Simulation summary

isolated slab with 8 metal-atom layers built from bulk ferroelectric Pca21 Hf0.5Zr0.5O2 in the (011) orientation, polar axis c, Hf and Zr in alternate planes, with 1 × (O²⁻ added on the positive face and O²⁻ taken off on the negative face) per 37 Å² cell by r2SCAN+rVV10 (remark: not checked against measurements; it may have no barrier to the lower form; only metastable) => separation of cation layers 1 and 2 (layer 1 at the face with positive polarization charge) 1.858 Å, separation of cation layers 2 and 3 (layer 1 at the face with positive polarization charge) 1.706 Å, separation of cation layers 3 and 4 (layer 1 at the face with positive polarization charge) 1.696 Å, separation of cation layers 4 and 5 (layer 1 at the face with positive polarization charge) 1.719 Å, separation of cation layers 5 and 6 (layer 1 at the face with positive polarization charge) 1.795 Å, separation of cation layers 6 and 7 (layer 1 at the face with positive polarization charge) 1.804 Å
slab model of the monoclinic HfO2 (-111) surface (P21/c, free-standing, 5 cation layers), surface peroxide formed by adding 1 O to each face of the 44 Å² cell by r2SCAN+rVV10 (remark: not checked against measurements) => cation sublattice layer spacing L1–L2 (L1 at the surface, both faces averaged) 3.158 Å, cation sublattice layer spacing L2–L3 (L1 at the surface, both faces averaged) 3.137 Å